Computed values

Compound & Symmetry & experimental value & Theory & Result \\
\hline
CaFe2O4 & I41/amd & CaFe2O4 (Pnma): ordered moment = 4 μB (for Fe, 4.2 K) & DFT-PBE & maximum local moment m$_{max}$ 3.62 μB; μ_0M_s 0.00 T; FM stabilisation energy against the most favourable competing order -161 meV per magnetic atom \\
NaLaVO4 & P4/nmm & - & r2SCAN+U & maximum local moment m$_{max}$ 0.69 μB; μ_0M_s 0.00 T; FM stabilisation energy against the most favourable competing order -54 meV per magnetic atom \\
hexagonal BaRuOsO$_{6}$ & P$\bar{6}$c2, #188 & - & DFT (r2SCAN) & maximum local moment m$_{max}$ 1.28 μB; μ_0M_s 0.00 T \\
Cr2OF5 & Fdd2 & - & r2SCAN+rVV10 & maximum local moment m$_{max}$ 2.04 μB; μ_0M_s 0.58 T; FM stabilisation energy against the most favourable competing order 3 meV per magnetic atom \\